Computed values

Q: What does DFT-PBE give for the (100) anti-rutile NTi2 surface (t_film = 5.0 Å)?
A: The mean nearest-neighbour distance is 2.020 Å, the slab thickness d between the centres of the outermost atoms is 3.743 Å and the min. internuclear distance is 1.977 Å.

Task: estimate the DFT-PBEsol result for the (100) GeNi2Si surface (Pmn21) (t_film = 5.0 Å).
Answer: mean nearest-neighbour distance 2.266 Å, slab thickness d between the centres of the outermost atoms 3.332 Å and min. internuclear distance 2.228 Å

Task: estimate the DFT-PBE result for the (010) IrNiSi2 surface (Pmc21) (t_film = 6.0 Å).
Answer: mean nearest-neighbour distance 2.300 Å, slab thickness d between the centres of the outermost atoms 4.869 Å and min. internuclear distance 2.299 Å

Task: estimate the r²SCAN+D3(BJ) result for an atomically thin sheet of In2SeTe (Cm) (1 monolayer).
Answer: mean nearest-neighbour distance 2.710 Å, separation of the outermost nuclei along the surface normal 5.709 Å, lattice constant a 4.175 Å and b-axis lattice constant 21.57 Å

Q: What does DFT-PBE give for the (110) surface of ScHfRu2 (P4/mmm) (6.8 Å film)?
A: The mean nearest-neighbour distance is 2.739 Å, the slab thickness d between the centres of the outermost atoms is 4.630 Å and the min. internuclear distance is 2.700 Å.

Task: estimate the PBE+D3(BJ) result for an atomically thin sheet of GaInS2 (P63mc) (1 monolayer).
Answer: mean nearest-neighbour distance 2.443 Å, separation of the outermost nuclei along the surface normal 4.949 Å and lattice constant a 3.719 Å

Task: estimate the DFT-PBEsol result for the (100) B11 AgTi surface (P4/nmm) (t_film = 4.3 Å).
Answer: mean nearest-neighbour distance 2.681 Å, slab thickness d between the centres of the outermost atoms 2.975 Å and min. internuclear distance 2.463 Å

Q: What does DFT-r2SCAN give for the (110) facet of argutite (GeO2) (t_film = 9.4 Å)?
A: The mean nearest-neighbour distance is 1.841 Å, the slab thickness d between the centres of the outermost atoms is 8.684 Å and the min. internuclear distance is 1.792 Å.

Task: estimate the DFT-PBE result for the (001) surface of AuCuSn2 (Pnnm) (6.5 Å film).
Answer: mean nearest-neighbour distance 2.711 Å, slab thickness d between the centres of the outermost atoms 4.450 Å and min. internuclear distance 2.664 Å

Q: What does DFT (LDA) give for the (001) B20 GeRu surface (t_film = 12.0 Å)?
A: The mean nearest-neighbour distance is 2.431 Å, the slab thickness d between the centres of the outermost atoms is 10.41 Å and the min. internuclear distance is 2.418 Å.

Q: What does DFT-PBE give for the (001) rock-salt CdSe surface (t_film = 11.5 Å)?
A: The mean nearest-neighbour distance is 2.784 Å, the slab thickness d between the centres of the outermost atoms is 8.841 Å and the min. internuclear distance is 2.756 Å.

Task: estimate the DFT-r2SCAN result for the (100) t-HfO2 surface (t_film = 5.3 Å) (remark: doubtful).
Answer: mean nearest-neighbour distance 2.059 Å